First-principles data

## wz-AlN:Zn,Si with 8.33% Zn and 8.33% Si as percentages of all cation sites, (0001) film, equibiaxial strain -1%, one SQS realization, cell contents Al₄₀Zn₄Si₄N₄₈
r²SCAN results
remark: not checked against measurements
static permittivity perpendicular to c (at fixed strain): 7.98
static permittivity along c (at fixed strain): 9.40

## Cl_i in a-In-Zn-O (In:Zn = 1:3), Fermi energy at E_C, chemical potential set by ½Cl₂
HSE06 (relaxed in HSE06) results
remark: a learned potential made the glass; not checked against measurements
standard deviation over sites of the formation energy (charge -1): 0.20 eV

## bare ruthenium(0001), inhibitor layer of hexamethyldisilazane (bound by SiMe3(NHSiMe3) → Si2C6H18N* + ½ H2), lateral cell area: 1.57 nm²
rev-vdW-DF2//r²SCAN+rVV10 results
remark: r2SCAN+rVV10 missed its lab check on layers' densities and losses
reaction energy per added molecule (from 0 to 0.6 per nm²): -1.16 eV
reaction energy per added molecule (from 0.6 to 1.3 per nm²): -1.00 eV
reaction energy per added molecule (from 1.3 to 1.9 per nm²): -0.89 eV

## gas-phase reaction TaF(OH)4 → TaF(OH)3 + OH
a collision-limit estimate on CCSD(T)//PBE0-D3(BJ) results
remark: not checked against measurements
log10 of an upper bound on the high-pressure rate constant in s⁻¹ (200 °C): -34.3
log10 of an upper bound on the high-pressure rate constant in s⁻¹ (300 °C): -24.9
log10 of an upper bound on the high-pressure rate constant in s⁻¹ (400 °C): -18.3

## gaseous SiHFI⁻, singlet, anion of: fluoroiodosilyl radical
ωB97X-D3(BJ) results
harmonic wavenumber (mode 1 of 6 in ascending order): 153 cm-1
harmonic wavenumber (mode 2 of 6 in ascending order): 280 cm-1
harmonic wavenumber (mode 3 of 6 in ascending order): 681 cm-1
harmonic wavenumber (mode 4 of 6 in ascending order): 716 cm-1
harmonic wavenumber (mode 5 of 6 in ascending order): 833 cm-1
harmonic wavenumber (mode 6 of 6 in ascending order): 1927 cm-1

## α-cristobalite SiO₂(101) surface with 4.9 single silanol groups per nm², C atom (in a molecule with no bond to the surface; bonded to 2 C; one of 2 alike) of intact adsorbed 3-hexyne, adsorption density 0.61 nm⁻²
HSE06 ΔSCF on r²SCAN+rVV10 geometries results
remark: not checked against measurements
core-level C 1s binding-energy shift (relative to C bonded to 2 C in gaseous hexyne): 0.13 eV

## antipolar orthorhombic (Pbca) ZrO2 with Al on 6.25% of the cation sites and compensating vacancies on 1.56% of the O sites, clamped to the polar phase's (111) plane at -1% biaxial strain, in its own lowest orientation, one quasi-random Zr30Al2O63 cell
HSE06 on r²SCAN+rVV10 geometries results
remark: not checked against measurements
calculated band gap (counting any defect levels): 5.3 eV

## gaseous RuHCl2, name: dichlorohydridoruthenium
binary-encounter-Bethe (BEB) theory on Hartree-Fock orbitals with an ωB97M-V threshold results
remark: not checked against measurements; Hartree-Fock's electronic state may differ from DFT's
electron-impact ionization rate coefficient (Maxwellian electrons, kT = 2 eV): 2.1e-16 m³/s
electron-impact ionization rate coefficient (Maxwellian electrons, kT = 3 eV): 2e-15 m³/s
electron-impact ionization rate coefficient (Maxwellian electrons, kT = 5 eV): 1.4e-14 m³/s
electron-impact ionization rate coefficient (Maxwellian electrons, kT = 10 eV): 7.7e-14 m³/s

## amorphous Ta2O5 with 4.7 OH per nm², reaction O-H* + AlMe2Cl → O-AlMeCl* + CH4 (first ligand exchange), 1.27 nm² cell
r²SCAN+rVV10 results
remark: one patch of a glass that a learned potential made; other bonds change too
zero-point correction to the activation barrier (from the adsorbed state): -0.12 eV
zero-point correction to the adsorption energy before reaction: 0.09 eV

## isolated Ca⁰–La⁰ atom pair, lowest state found, referenced to the free atoms
scalar-relativistic MP2 results
remark: not checked against measurements
interaction energy (0.9 Å apart): 267.0 eV
interaction energy (1 Å apart): 181.8 eV
interaction energy (1.1 Å apart): 121.7 eV
interaction energy (1.2 Å apart): 83.48 eV
interaction energy (1.3 Å apart): 58.27 eV
interaction energy (1.4 Å apart): 41.43 eV

## gaseous CoCl2(OH), name: dichloro(hydroxo)cobalt
B2GP-PLYP-D3(BJ)//ωB97X-D3(BJ) results
remark: not checked against measurements; not a one-electron transition, so may not be a spectrum's first strong band
anion vertical detachment energy: 4.44 eV

## β-gallium(III) oxide [C2/m, #12], palladium-on-gallium substitution (Pd_Ga), energetically preferred configuration in each charge state
DD-r²SCAN results
remark: not checked against measurements
lowest principal value of the elastic dipole (positive if it expands the crystal) (charge +1, Fermi level at the valence band top): 0.5 eV
middle principal value of the elastic dipole (positive if it expands the crystal) (charge +1, Fermi level at the valence band top): 2.2 eV
highest principal value of the elastic dipole (positive if it expands the crystal) (charge +1, Fermi level at the valence band top): 2.7 eV

## SiCH3 adsorbed on Si-terminated ZrSi2(021) (axes c < a < b)
r²SCAN+rVV10//rev-vdW-DF2 results
remark: the same calculation in rev-vdW-DF2 missed its lab check
formation energy (against CH4(g), SiH4(g) and H2(g)): -0.62 eV

## a-InGaZnO₄ (low density, 5.24 g/cc), O atom (bonded to 2 Ga; 2.94 Å from the defect) at interstitial H (charge -1; as H on metal; nearest metals In at 1.7 Å, Ga at 3.1 Å, Ga at 3.5 Å, Zn at 3.7 Å and Ga at 3.7 Å)
HSE06 on r²SCAN geometries results
remark: such values missed their lab check; a learned potential made the glass; usually not the lowest form at this charge
quadrupole coupling C_Q of ¹⁷O: -6.45 MHz

## disordered RuO₂/Ru(0001) with 3.8 OH nm⁻², a stand-in for ruthenium's native oxide, reaction O-H* + Ru(tmm)(CO)3 → O-Ru(CO)3(tmm·H)* (Ru(tmm)(CO)3 = tricarbonyl(trimethylenemethane)ruthenium), lateral cell area: 1.57 nm²
rev-vdW-DF2//r²SCAN+rVV10 results
remark: r2SCAN+rVV10 missed its lab check on barriers; a lower path may exist; its electronic state is in doubt; one patch of a glass that a learned potential made
transition-state energy (relative to the separated reactants): 0.11 eV

## otherwise H-passivated Si(001)-2×1 surface, reaction PH3(g) → PH2* + H* (dissociative adsorption) at neighbouring atoms of two dimers in one row (bare Si and bare Si), 2.36 nm² slab cell
transition-state theory on ωB97M-V//r²SCAN+rVV10 results
remark: r2SCAN+rVV10 missed its lab check on barriers
log10 of the rate constant of crossing the barrier in s⁻¹ (from the adsorbed state, 400 °C): 10.6
log10 of the rate constant of crossing the barrier in s⁻¹ (from the adsorbed state, 600 °C): 10.9
log10 of the rate constant of crossing the barrier in s⁻¹ (from the adsorbed state, 800 °C): 11.2
log10 of the rate constant of crossing the barrier in s⁻¹ (from the adsorbed state, 1000 °C): 11.3